DFT results

## gaseous GeH2(NH3), name: amminedihydridogermanium
r2SCAN-D4//ωB97X-D3(BJ) results
remark: not checked against measurements
vertical ionization energy: 7.83 eV
adiabatic ionization energy: 7.26 eV
adiabatic electron affinity (the anion is in loosely held pieces): 0.51 eV
anion vertical detachment energy (the anion is in loosely held pieces): 1.50 eV

## diamond cubic Si (Fd-3m), Al on Si's site next to Pt on Si's site, charge 0, spin 1/2, about C1 symmetry, nucleus: Si with 4 Si at 2.35 to 2.36 Å, 3.78 Å from the atom with the most spin
DD-PBE0 on HSE06 geometries results
remark: the isotropic part lacks core polarization
isotropic ²⁹Si hyperfine coupling a: -15.3 MHz
axial ²⁹Si hyperfine coupling b (A∥ = a + 2b): -3.50 MHz

## gaseous GaBr3(SMe2), name: tribromo(dimethyl sulfide)gallium
ωB97M-V//ωB97X-D3(BJ) results
Br 4p share of the orbital emptied by vertical ionization: 98 %
root-mean-square radius of the orbital emptied by vertical ionization: 2.3 Å

## Hf$_{0.5}$Zr$_{0.5}$O$_2$ in the polar orthorhombic Pca2_1 structure with La replacing 3.12% and Gd replacing 3.12% of the cations, charge-balanced by vacancies on 1.56% of the O sites, cell and ions relaxed to zero stress, single Hf$_{15}$Zr$_{15}$LaGdO$_{63}$ SQS cell, single-domain state, 1 along the long axis, 3 along P measured from the fluorite phase
LDA results
remark: not checked against measurements
piezoelectric constant e33: -1.71 C/m²
piezoelectric constant e31: -1.07 C/m²
piezoelectric constant e32: -1.65 C/m²
piezoelectric constant e15: -0.13 C/m²
piezoelectric constant e24: 0.71 C/m²

## CrO$_2$Cl + HCl abstraction channel of the gas-phase H + CrO$_2$Cl$_2$ reaction
PW6B95-D3(BJ)//ωB97X-D3(BJ) results
remark: the same calculation in ωB97M-V missed its lab check on transition metals' reaction enthalpies
reaction enthalpy at 298 K: -155.2 kJ/mol

## interstitial nitrogen within the layer of free-standing single-layer 2H-MoSe$_2$
r2SCAN+rVV10 results
remark: the same atoms are lower as another defect; not checked against measurements
formation energy when neutral (from N2 gas): 2.89 eV

## bare W(110), SiH2I2 adsorbed, 1.13 nm² cell
rev-vdW-DF2//r2SCAN+rVV10 results
remark: this method missed its lab check on desorption; a lower, reacted state exists
molecular adsorption energy (negative if bound): -3.33 eV

## O at the coincidence interface of Ir(111) with O-terminated α-quartz SiO2(0001), one solute atom per 0.83 nm², matched at 13:4 surface cells, rotated by 13.9°, SiO2 strained by -0.4% and -0.4%
RPBE results
remark: not checked against measurements; an idealized interface, with no sites tried inside the SiO2; the partner has distorted
segregation energy from a substitutional site in bulk Ir (negative if bound) (most stable site): -2.63 eV

## cadmium telluride (CdTe) (F$\bar{4}$3m), S_Te at the ISF on the (111) plane, charge state 0
PBEsol on r2SCAN geometries results
remark: not checked against measurements
segregation energy (on the site nearest the fault plane, negative if bound): 0.000 eV
segregation energy (on the lowest site near the fault, negative if bound): -0.002 eV

## reaction Zn(C2H5)* + H* → Zn* + C2H6* on Ru(0001) precovered with 11.8 O per nm², cell cross-section 1.02 nm^2
harmonic transition-state theory on rev-vdW-DF2 results
remark: this method missed its lab check on clean surfaces' barriers; the barrier may be too low, as DFT didn't follow the whole path; DFT didn't follow the whole path
log10 of the forward rate constant in s⁻¹ (200 °C, per site at unit coverages): -2.3
log10 of the forward rate constant in s⁻¹ (300 °C, per site at unit coverages): 0.3
log10 of the forward rate constant in s⁻¹ (400 °C, per site at unit coverages): 2.2
log10 of the backward rate constant in s⁻¹ (300 °C, per site at unit coverages): 1.5

## antipolar orthorhombic (Pbca) HfO2 with Zr on 75% of the cation sites, stress-free, one quasi-random Zr24Hf8O64 cell
HSE06 on r2SCAN+rVV10 geometries results
calculated band gap (counting any defect levels): 5.5 eV

## amorphous InGaZnO$_4$, Ga atom (with a share of the trapped electrons; neighbours O at 1.90, 1.92 and 1.94 Å; nearest metal Zn at 2.59 Å; 3.98 Å from the defect) at an O vacancy holding one H (charge -1; as H on metal; the missing O was bonded to 1 In, 2 Ga and 1 Zn; nearest metals Ga at 1.8 Å, Ga at 2.1 Å, In at 2.3 Å, Zn at 2.4 Å and In at 3.7 Å)
HSE06 ΔSCF on r2SCAN geometries results
remark: not checked against measurements; a learned potential made the glass; metals trap two of the electrons, and in HSE06 such forms are almost never as stable as charge +1; without the cell's charged background, about 0.2 eV higher per unit of positive charge
core-level Ga 2p binding-energy shift (relative to its element's mean in the defect-free film): -0.52 eV

## non-crystalline SiC hydrogenated to 42 at.% H (cell formula Si$_{40}$C$_{44}$H$_{60}$), reaction Si-C + H2O → Si-OH + H-C of one molecule with one Si-C bond, at one 1.91 Å bond picked for a low product, with the attacked Si bonded to 1 H and 3 C, and the leaving C to 1 H and 3 Si at angles of 101°, 103° and 131° to the bond
rev-vdW-DF2 on r2SCAN+rVV10 geometries results
remark: the same calculation in r2SCAN+rVV10 missed its lab check on reaction energies; the glass is a bond-switching model
reaction energy (from the free gas and the empty glass, negative if favourable): -1.47 eV

## a-Si:H with 10 at.% H (H$_{12}$Si$_{108}$ model), one H2 molecule, lowest-energy solute site in one amorphous cell, centred 2.51 Å from the nearest atom of the solute-free host, minimum solute–host separation r(H–H) = 2.24 Å
r2SCAN on r2SCAN+rVV10 geometries results
remark: not checked against measurements; a learned potential made the glass; bonds of the glass change
solution energy (from the free gas, negative if bound): 0.26 eV

## reaction Mo(N(CH3)2)4* + O* → Mo(CH3NCH2)(N(CH3)2)3* + OH* on Mo(110)
harmonic transition-state theory on rev-vdW-DF2 results
remark: this method missed its lab check on barriers
log10 of the forward rate constant in s⁻¹ (200 °C, per site at unit coverages): 1.9
log10 of the forward rate constant in s⁻¹ (300 °C, per site at unit coverages): 3.9
log10 of the forward rate constant in s⁻¹ (400 °C, per site at unit coverages): 5.4
log10 of the backward rate constant in s⁻¹ (300 °C, per site at unit coverages): 2.5

## wurtzite gallium nitride (P6$_3$mc), nitrogen vacancy defect (Vac$_{N}$), charge 0, spin 1/2, about Cs symmetry, nucleus: Ga with 3 N at 1.95 to 2.00 Å, 3.16 Å from the atom with the most spin, mean of 2 alike
HSE06 results
remark: the isotropic part lacks core polarization
principal ⁶⁹Ga hyperfine value (smallest in size): 678 MHz
principal ⁶⁹Ga hyperfine value (middle in size): 679 MHz
principal ⁶⁹Ga hyperfine value (largest in size): 774 MHz

## alpha-quartz SiO2 (P3221), interstitial N
r2SCAN results
distance from the N atom to its nearest neighbour, O (charge +3): 1.12 Å
distance from the N atom to its nearest neighbour, O (charge +2): 1.15 Å
distance from the N atom to its nearest neighbour, O (charge +1): 1.22 Å
distance from the N atom to its nearest neighbour, O (charge 0): 1.31 Å
distance from the N atom to its nearest neighbour, O (charge -1): 1.44 Å
distance from the N atom to its nearest neighbour, Si (charge -3): 1.67 Å

## hydroxylated (111) surface of MgO with a bridging OH coverage of 13.1 nm⁻², C atom (in C6H6N; bonded to H and 2 C; one of 5 alike) of the adsorbed product of the step OH* + aniline → NHPh* + H2O, adsorbate coverage of 1.09 per nm²
PBEsol ΔSCF on r2SCAN+rVV10 geometries results
remark: the product may have lower forms
core-level C 1s binding energy (from the vacuum level of the adsorbate-free surface, calibrated to one measured line): 287.11 eV

## SiOCN glass (H atomic fraction 11%, model stoichiometry Si$_{40}$O$_{40}$N$_{18}$C$_{10}$H$_{14}$), reaction Si-C + H2O → Si-OH + H-C of one molecule with one Si-C bond, for cleavage of one typical 1.86 Å bond between the Si under attack (bound to 2 O, 1 N, 1 C) and the departing C (bound to 2 H, 2 Si, at 109°, 110° and 112° to that bond)
r2SCAN+rVV10 results
remark: the glass is a bond-switching model
zero-point correction to the energy of the molecule beside the bond before it reacts (relative to the free gas and the empty glass): 0.09 eV
zero-point correction to the transition-state energy (relative to the free gas and the empty glass): -0.03 eV
zero-point correction to the reaction energy (from the free gas and the empty glass): 0.15 eV

## gas-phase dissociative ionization e⁻ + Si(SiMe3)Cl3 → Si(SiMe3)Cl2 + Cl⁺ + 2 e⁻
ωB97M-V//ωB97X-D3(BJ) results
remark: not checked against measurements
thermochemical threshold energy at 0 K: 17.66 eV

## gas-phase reaction ZnH2 + NH3 → ZnH(NH2) + H2
r2SCAN-D4//PBE0-D3(BJ) results
remark: not checked against measurements
reaction enthalpy at 298 K: -15.6 kJ/mol

## adsorbed NH$_2$ on β-Si$_3$N$_4$(0001) terminated with 6.0 F plus 6.0 NH per nm², undissociated, 0.67 molecules/nm²
r2SCAN+rVV10 results
deformation energy of the surface: 0.04 eV
deformation energy of the adsorbate: 0.01 eV
interaction energy of the deformed adsorbate and surface: -0.42 eV
nonlocal dispersion term of the adsorption energy: -0.11 eV
zero-point energy change on adsorption: 0.06 eV
highest harmonic wavenumber of the adsorbate: 3466 cm-1

## amorphous In-Ga-Zn oxide (In:Ga:Zn = 1:2:1), O atom (neighbours Zn at 1.87 Å (which has 3 O), Ga at 1.88 Å (5 O), Zn at 2.09 Å (4 O), In at 2.36 Å (6 O); 2.41 Å from the defect) at an O vacancy (charge +2; the missing O was bonded to 1 Ga and 3 Zn; nearest metals Zn at 2.2 Å, Zn at 2.4 Å, Ga at 2.7 Å, Zn at 2.9 Å and In at 3.5 Å), 1 eV broadening, energy scale calibrated to ZnO's measured peak
LAK with a full core hole on r2SCAN geometries results
remark: such values missed their lab check; a learned potential made the glass
onset of the O K-edge absorption (where the cross-section reaches 0.25 Mb): 532.21 eV
centroid of the O K-edge absorption (over 528 to 548 eV): 538.80 eV
peak energy of the O K-edge absorption (1st of 3 peaks): 535.4 eV
peak energy of the O K-edge absorption (2nd of 3 peaks): 539.5 eV
peak energy of the O K-edge absorption (3rd of 3 peaks): 543.5 eV

## wet chemical oxidation of the Si-Sn bond in SiGeSn (cluster model SiH$_3$-SnH$_3$) by aqueous H$_2$O$_2$, explicit solvation by 3 extra waters, 1 molar etchant, oxidation in more than one elementary step
PBE0-D3(BJ)/SMD//B3LYP-D4 results
remark: this method missed its lab check
Gibbs energy of the reactant complex relative to the separated reactants (25 °C): 29.2 kJ/mol
Gibbs energy of the first transition state relative to the separated reactants (Si-O forms, Si-Sn breaks and H transfer, 25 °C): 93.4 kJ/mol
Gibbs energy of the intermediate relative to the separated reactants (with the bond broken and a new group on the center, 25 °C): 73.4 kJ/mol
Gibbs energy of the second transition state relative to the separated reactants (Sn-O forms, O-O breaks and 2 H transfers, 25 °C): 109.0 kJ/mol
Gibbs energy of the product complex relative to the separated reactants (25 °C): -387.7 kJ/mol

## dissociative (e,2e) ionization of gas-phase RhH(CO)$_4$ to CO⁺ and neutral RhH(CO)$_3$
PBE0-D3(BJ)//ωB97X-D3(BJ) results
remark: not checked against measurements
thermochemical threshold energy at 0 K: 14.84 eV

## amorphous In-Ga-Zn oxide (In:Ga:Zn = 2:1:1), O atom (bonded to 1 In, 1 Ga and 1 Zn at 1.83 to 2.11 Å), defect-free, quenched sample 4
r2SCAN with semicore states results
remark: such values missed their lab check; a learned potential made the glass
quadrupole coupling C_Q of ¹⁷O: -4.50 MHz

## W(110)/a-SiO$_2$/W(110) stack with 1.8 extra O atoms per nm², Si atom (bonded to 4 O at 1.60 to 1.62 Å; 4.6 Å into the amorphous SiO2 from the electrode's outer plane) in a stack
r2SCAN results
remark: one small model of the interface; the stack has a lower, rebuilt form
Bader charge of Si (ground state): 3.37 e
gain of electrons on the atom with a core hole (in the bands within about 1 eV of the Fermi level): 0.01

## CH$_2$NC* ⟶ CHNC* + H* at the Si-terminated (011) facet of IrSi (lattice constants b < a < c)
optB88-vdW//rev-vdW-DF2 results
remark: not checked against measurements
reaction energy (each species adsorbed separately): 0.64 eV

## antiparallel bilayer ZrSe$_2$ halfway between the AbC AcB and AbC BaC stackings, out-of-plane pressure of 2 GPa, stacking labeled bottom to top, anions in uppercase
HSE06-D3(BJ) on r2SCAN+rVV10 geometries results
remark: not checked against measurements; sensitive to the layer spacing, which this method didn't relax
energy (enthalpy) relative to AbC AcB stacking: 35.35 meV per unit cell

## amorphous ternary oxide containing gallium and zinc in a mole ratio of 1 to 1, O atom (bonded to 2 Ga and 1 Zn; 3.28 Å from the defect) at interstitial H (charge +1; as a hydroxyl; nearest metals Ga at 2.4 Å, Ga at 2.4 Å, Ga at 2.9 Å, Ga at 3.1 Å and Ga at 3.7 Å)
r2SCAN results
remark: not checked against measurements; a learned potential made the glass; without the cell's charged background, about 0.2 eV higher per unit of positive charge; with the core hole its sign may differ
initial-state O 1s binding-energy shift (relative to its element's mean in the defect-free film): -0.03 eV
initial-state O 1s binding-energy shift (relative to the same atom without the defect): -0.08 eV

## fluorine at the coincidence-lattice interface of tungsten (110) with the nitrogen-terminated (111) face of TiN, area per solute 0.99 nm², supercell with 14:13 surface cells, rotation angle 0.8°, in-plane strains in TiN of 0.8% and -2.2%
RPBE results
remark: the same calculation in r2SCAN missed its lab check; an idealized interface, with no sites tried inside the TiN
Rice-Wang change in the work of separation per solute atom (negative if embrittling) (solute on the W fracture surface): -3.15 eV

## amorphous In-Ga-Zn oxide (In:Ga:Zn = 1:3:6), Ga atom (neighbours O at 1.85, 1.85 and 1.88 Å; nearest metal Zn at 2.79 Å; 1.74 Å from the defect) with the most spin in its sphere at an O vacancy (charge +1; the missing O was bonded to 1 Ga and 2 Zn; nearest metals Zn at 1.7 Å, Ga at 1.7 Å, Zn at 2.3 Å, Zn at 2.6 Å and Ga at 3.3 Å)
r2SCAN results
remark: a learned potential made the glass; this form is never the stable one in HSE06
net s spin on the atom (in its PAW sphere): 0.077 electrons
net p spin on the atom (in its PAW sphere): 0.101 electrons
net d spin on the atom (in its PAW sphere): 0.007 electrons